PBEsol+SOC + Landauer transport gives the Σ5 (430)/(100)[001] asymmetric tilt grain boundary in CsCl-type IrAl (remark: the same calculation in r2SCAN missed its lab check on pure metals' clean boundaries; may not be converged) a specific resistance of 8.22 fΩ m², a mean electron reflection probability for incidence from the (430) grain of 71.4 %, a mean electron reflection probability for incidence from the (100) grain of 72.8 % and a Landauer conductance per unit area of 0.08766 ×10¹⁵ S/m².
LAK + Landauer transport predicts that the Pd3Si-terminated Fe2P-type Pd2Si(0001) / 7 atomic planes of Ta-terminated rock-salt TaN(111) / Pd3Si-terminated Fe2P-type Pd2Si(0001) junction (films in order from the bottom, supercell of 1/4/1 surface cells, strained ≤ 2.7% to match, close-packed rows of each film at 9° then 9° to those of the film below, no misorientation between the two leads) (remark: the same calculation in r2SCAN missed its lab check on sharp joins of pure metals; an idealized interface; a layer is distorted or partly rebuilt; may not be converged; a lower structure may exist) has a specific resistance of 5.11 fΩ m², a mean probability of electron backscattering at the interface of 71.3 % and a Landauer conductance per unit area of 0.1396 ×10¹⁵ S/m².